{"compound": "GdVO2(SeO3)2", "space_group": "No. 11", "method": "DFT-r2SCAN", "nearest neighbours (V–O) [Å]": 1.62, "nearest neighbours (Se–O) [Å]": 1.67, "nearest neighbours (Gd–O) [Å]": 2.29}
{"compound": "Cs2LiAmCl6", "space_group": "No. 225", "method": "r²SCAN+rVV10", "nearest neighbours (Li–Cl) [Å]": 2.56, "nearest neighbours (Am–Cl) [Å]": 2.69, "nearest neighbours (Cs–Cl) [Å]": 3.71}